compound, case, functional, remark, shift of the electron Schottky barrier at the upper interface relative to the unmodified interface [eV]
a shorted capacitor of polar (Pca21) Hf0.5Zr0.5O2 (001) between Mo(110) electrodes, "8 cation planes thick, ordered alloy, bcc Mo strained to fit the film, abrupt single-domain model, polarization counted from cubic fluorite, with Ru in place of the metal of the electrode's first plane at its top interface, polarized away from the top interface", LDA on r²SCAN+rVV10 geometries, not checked against measurements, 0.30
"Ru/o-Hf0.5Zr0.5O2/Ru stack in short circuit ((111)-oriented Pca2_1 film, (0001)-oriented metal)", "6 cation planes thick, ordered alloy, hcp Ru strained to fit the film, abrupt single-domain model, polarization counted from cubic fluorite, with Al in place of the metal of the electrode's first plane at its top interface, polarized toward the top interface", LDA on r²SCAN+rVV10 geometries, not checked against measurements, -0.62